First-principles data

crystal, symmetry, case, method, remark, result
InGaZnO4, P2/m, "Mn on Ga's site, with its cations ordered, net spin 4 μB at charge 0 and 5 μB at charge -1", r2SCAN meta-GGA, one charge would lose its carrier to a band; this method missed its lab check, transition level above valence band (0/-1) 2.33 eV; transition level below conduction band (0/-1) -0.54 eV
rutile-type TiO2–SiO2 superlattice with (001) interfaces, -, "7 and 1 cation planes in turn, stress-free, space group C2/m, the ideal rutile cell's axes a ≤ b, single domain at 0 K and fixed strain", DFT (PBEsol), the same calculation in r2SCAN+rVV10 missed its lab check; undoped rutile TiO2 comes out much too soft, mean static permittivity 127; static permittivity normal to the layers 161; static permittivity along a 110; static permittivity along b 110; static permittivity along c 161